DFT results

tetragonal ordered ZnInSe1.5S0.5 (P4/mmm)
functional: GGA-PBEsol
remark: doubtful: the cell and its end members may not have kept one structure
mixing enthalpy with respect to Pm-3m In4Se3S and Pm-3m Zn4Se3S: 5.347 meV/atom